Formula & Symmetry & Case & Method & Remark & Isotropic ²⁷Al hyperfine coupling a [MHz] & Axial ²⁷Al hyperfine coupling b (A∥ = a + 2b) [MHz] \\
\hline
wurtzite AlN & P63mc & Ge on Al's site next to Mg on Al's site, charge +1, spin 1/2, about Cs symmetry, nucleus: Al with 4 N at 1.87 to 1.91 Å, 1.91 Å from the atom with the most spin & r2SCAN on HSE06 geometries & the isotropic part lacks core polarization & -22.8 & 0.82 \\
corundum (alumina) & - & nearest-neighbor F_{O}–F_{O} pair, charge -1, spin 1/2, about C1 symmetry, nucleus: Al with 5 O at 1.89 to 2.07 Å, 2.61 Å from the atom with the most spin & DD-PBE0 on HSE06 geometries & this charge is never the stable one; the isotropic part lacks core polarization & 596 & 19.9 \\